Calculated properties

- (110)-oriented rock-salt ClLi surface (Fm-3m, No. 225), 10.7 Å thick film: HSE06@PBE theoretical smallest direct gap 6.380 eV [expt.: bulk ClLi (rock-salt, Fm-3m): band gap 9.5 eV (approximate)]
- GeO<sub>16</sub>Si<sub>6</sub>Sn (C2/m, No. 12): HSE06@PBE theoretical VBM–CBM gap 5.65 eV
- Ga<sub>2</sub>SeTe (R3m, No. 160), two-dimensional (2D) nanosheet, N = 2 layers: LDA (remark: doubtful) E<sub>vac</sub> − E<sub>CBM</sub> 4.06 eV
- NaLiLa2Ti4O12 (I4/mmm): r²SCAN (remark: doubtful) hole effective mass (harmonic mean over directions) 1.229 m0
- (100)-oriented Ge<sub>2</sub>Si<sub>3</sub>Sn surface (Imm2, No. 44), d<sub>slab</sub> = 6.0 Å, hydrogen termination: PBEsol ionization potential (IP) 4.51 eV
- B11 AgZr (P4/nmm, No. 129): PET-OMat-S (machine-learned potential) enthalpy of formation -0.14 eV per atom
- AgCu3O2 (Cmce), (110) surface, 8.7 Å film: PBEsol (remark: doubtful: it includes the strain energy of another functional's geometry) surface energy σ 0.93 J/m²
- AlAs<sub>2</sub>Ga, (11-20) slab, ≈10-Å-thick layer, film plane {110} in the underlying cubic frame, outermost As exchanged for Sb: r²SCAN+D3(BJ) ionization potential (IP) 4.86 eV
- (100)-oriented CdHgTe<sub>3</sub>Zn surface (Imm2, No. 44), 4.5 Å thick film: PET-OMAD-S+D3(BJ) (machine-learned potential) surface energy σ 0.42 J/m²
- Al2AsN (Cm), (010) surface, 8.9 Å film: PBEsol surface energy σ 0.52 J/m²
- rock-salt AlAs (Fm-3m): LAK (remark: doubtful) average DOS within approximately ±0.4 eV of the Fermi level 0.289 states/eV per atom
- (11-20)-oriented N<sub>2</sub>NbTa surface (P-6m2, No. 187), 4.5 Å thick film: PET-OMat-S (machine-learned potential) surface energy σ 2.18 J/m²
- (11-20)-oriented Ni<sub>2</sub>PtSi<sub>6</sub> surface (P-3m1, No. 164), 7.9 Å thick film: PBEsol average DOS within approximately ±0.2 eV of the Fermi level 0.259 states/eV per atom
- Ga2Se2S (P1), As substituting for Se (site 1 of 4), 8.33% As: LDA theoretical max. energy gap near E<sub>F</sub> 1.093 eV, theoretical gap between the highest occupied and lowest unoccupied levels 0.000 eV
- Cd3Se2S (Cmc21), (010) surface, 3.7 Å film: HSE06@PBE E<sub>vac</sub> − E<sub>CBM</sub> 3.60 eV
- aurostibite (AuSb<sub>2</sub>), point defect Ag<sub>Au</sub>, 1-in-8 replacement: r²SCAN average DOS within approximately ±0.4 eV of the Fermi level 0.397 states/eV per atom
- GeBi2Te4 (R3m), sheet, 1 layer: r²SCAN+rVV10 (remark: doubtful) ionization potential (IP) 5.51 eV
- zircon-type BNbO<sub>4</sub>, point defect Va<sub>B</sub><sup>0</sup>, supercell size: 36 atoms, reference: pure elements: LDA (remark: doubtful: it includes the strain energy of another functional's geometry) energy of formation 11.47 eV
- Mg<sub>3</sub>O<sub>7</sub>Ti<sub>2</sub> (Cmc2<sub>1</sub>, No. 36), vanadium at the Ti position, with 25% vanadium: HSE03 (remark: doubtful) theoretical max. energy gap near E<sub>F</sub> 2.542 eV
- CGe<sub>2</sub>Si<sub>3</sub> (Cm, No. 8), point defect As<sub>Ge</sub> (site 4 of 4), with 25% arsenic: r²SCAN+SOC average DOS within approximately ±0.4 eV of the Fermi level 0.171 states/eV per atom
- (010)-oriented CN<sub>3</sub>Ti<sub>4</sub> surface (C2/m, No. 12), 6.0 Å thick film: PET-OMat-S (machine-learned potential) surface energy σ 2.83 J/m²
- GeRu<sub>4</sub>Si<sub>3</sub> (R3, No. 146), point defect Mn<sub>Ru</sub> (next to 1 Ge, 6 Ru and 6 Si), with 25% manganese: vdW-DF-cx total magnetization of the cell 0.995 μ_B, largest local spin magnetic moment μ<sub>spin</sub> 1.071 μ_B
- AgAu, (11-20) slab, ≈9-Å-thick layer, film plane {110} in the underlying cubic frame, outermost Ag exchanged for Li: WC average DOS within approximately ±0.2 eV of the Fermi level 0.327 states/eV per atom
- WMo3 (R-3m), (0001) surface, 3.7 Å film: PBE ⟨d<sub>NN</sub>⟩ 2.462 angstrom, slab thickness between the outermost nuclei 2.402 angstrom, min. internuclear distance 2.296 angstrom